Q: What does r2SCAN+rVV10 give for Na4ZnP2 in R-3m?
A: The main component Vzz of the EFG tensor at Zn is -17.7 ×10²¹ V/m², the EFG asymmetry (Zn) is 0.00, the absolute value of eQV_zz/h at the zinc nucleus is 52.3 MHz, the highest Zn NQR frequency is 15.7 MHz, the main component Vzz of the EFG tensor at P is 2.35 ×10²¹ V/m² and the EFG asymmetry (P) is 0.00.